Simulation summary

Hf0.5Zr0.5O2/SiO2 on Si(001), Si atom (bonded to 1 H at 1.45 Å and 3 O at 1.61 to 1.71 Å; bonded to the added H; 1.2 Å into the amorphous SiO2 from the SiO2/Hf0.5Zr0.5O2 interface nearest the channel's lower face) at interstitial H (charge -1; 2.2 Å into the amorphous SiO2 from the SiO2/Hf0.5Zr0.5O2 interface nearest the channel's lower face) in a stack | HSE06 ΔSCF (remark: atoms' shifts narrowly missed their lab check; one small model of the interface; the frozen core made Si's shifts 12% too large in test molecules; includes this model's interface dipole) | core-level Si 2p binding-energy shift (relative to the mean line inside the Si without the defect): 2.74 eV